First-principles data

Crystal	Space group	Case	Functional	Remark	Formation energy E_f [eV]
Mo1 Se8 V3	Pm, No. 6	neutral vacancy on the vanadium sublattice (v_V) (site 1 of 3), 24-atom simulation cell, with respect to the elemental phases	MACE-MPA-0 (machine-learned potential)	doubtful: it includes the strain energy of another functional's geometry	3.42
S1 Si1 Y2	I41/amd, No. 141	neutral vacancy on the sulfur sublattice (V_S), 32-atom simulation cell, with respect to the elemental phases	HSE	doubtful: it includes the strain energy of another functional's geometry	4.94
Au1 Bi1 O2	C2/m, No. 12	neutral vacancy on the gold sublattice (V_Au) (site 2 of 2), 32-atom simulation cell, with respect to the elemental phases	HSE	doubtful: it includes the strain energy of another functional's geometry	1.19
Mo2AsP	P-6m2	neutral P vacancy, 36-atom cell, from the pure elements	N12	doubtful: it includes the strain energy of another functional's geometry	4.16
C3 Ge7 Si4	R3m, No. 160	neutral vacancy on the silicon sublattice (V_Si) (site 2 of 4), 42-atom simulation cell, with respect to the elemental phases	GGA-PBEsol	-	-0.13
Ti6PtTe2	P-62m	neutral Pt-on-Te antisite, 27-atom cell, from the pure elements	TM	doubtful: it includes the strain energy of another functional's geometry	0.47
Ba4 O12 Ru3 Ta1	R-3m, No. 166	neutral vacancy on the oxygen sublattice (V_O) (next to 2 Ru), 40-atom simulation cell, with respect to the elemental phases	SevenNet-0 (machine-learned potential)	-	2.99
S3 Se2 Te1 Zn6	Cm, No. 8	neutral tellurium-on-sulfur antisite (Te_S) (site 1 of 3), 36-atom simulation cell, with respect to the elemental phases	DFT-LDA	doubtful: it includes the strain energy of another functional's geometry	1.10
Ir1 Sc3 Te2 Y3	P31m, No. 157	neutral vacancy on the scandium sublattice (V_Sc), 27-atom simulation cell, with respect to the elemental phases	HSE	doubtful: it includes the strain energy of another functional's geometry	1.47
Bi1 Nb1 Ti6	Amm2, No. 38	neutral vacancy on the titanium sublattice (V_Ti) (site 2 of 4), 32-atom simulation cell, with respect to the elemental phases	GGA-PBEsol	-	1.40
Mo1 Se2 Te6 W3	P3m1, No. 156	neutral vacancy on the selenium sublattice (V_Se) (site 1 of 2), 36-atom simulation cell, with respect to the elemental phases	HSE	doubtful: it includes the strain energy of another functional's geometry	3.98
Ga1 Ir2 Zn1	P4/mmm, No. 123	neutral gallium-on-zinc antisite (Ga_Zn), 32-atom simulation cell, with respect to the elemental phases	MACE-MPA-0 (machine-learned potential)	-	-0.58
CoCuSnBi	P3m1	neutral Bi vacancy, 36-atom cell, from the pure elements	GGA-PBEsol	-	2.43
La2 Mg2 N1 Sb2	I4/mmm, No. 139	neutral vacancy on the nitrogen sublattice (V_N), 35-atom simulation cell, with respect to the elemental phases	PET-OMat-S (machine-learned potential)	-	1.88
Co4 Hf1 V1	F-43m, No. 216	neutral vacancy on the cobalt sublattice (v_Co), 24-atom simulation cell, with respect to the elemental phases	GGA-PBEsol	-	2.04
Mg1 O7 Zn6	Imm2, No. 44	neutral oxygen interstitial (O_i), 28-atom simulation cell, with respect to the elemental phases	GGA-PBEsol	-	1.56